First-principles data

Compound; Space group; Case; Method; Remark; Result
orthorhombic AlZnCa; Imm2; (100) face, 9.0 Å film; BLYP; doubtful; density of states within about 0.2 eV of the Fermi level 0.657 states/eV per atom
cubic NiInGe; F-43m; -; rVV10; -; "density of states within about 0.2 eV of the Fermi level 0.344 states/eV per atom; mean Fermi velocity 9.062 10⁵ m/s"
AlGa3Ba; -; (100)-oriented film, about 11 Å thick, with In for the outermost Al; HSE06; doubtful; density of states within about 0.2 eV of the Fermi level 0.429 states/eV per atom
Sn2Mn3; -; (10-11)-oriented film, about 9 Å thick; r²SCAN; "not the ground state; doubtful: the result may owe much to the strain of another method's geometry"; "density of states within about 0.2 eV of the Fermi level 0.805 states/eV per atom; spin polarisation near the Fermi level -20.45 %; largest spin moment on one atom 3.111 μB"